## HfTiRu2 (P4/mmm)
DFT (r2SCAN) results
maximum phonon frequency ω_max at the Gamma point (no NAC): 332 cm-1